Calculations on Bi₄O₁₁TeW₂(100) [P2/c, monoclinic] with DFT (r2SCAN) yield an E_vac − E_VBM of 5.34 eV.

With DFT (r2SCAN), we obtain for Hf₂N₄Zr(100) [Fd3̄m, cubic] an E_vac − E_VBM of 4.67 eV.

Calculations on AgInO₈Se₂(001) [C2/m, monoclinic] with DFT (r2SCAN) yield an E_vac − E_VBM of 6.12 eV.

Calculations on the (01-12) surface of Pb3Te2Se [P-3m1] with r²SCAN+rVV10 yield an E_vac − E_VBM of 4.70 eV.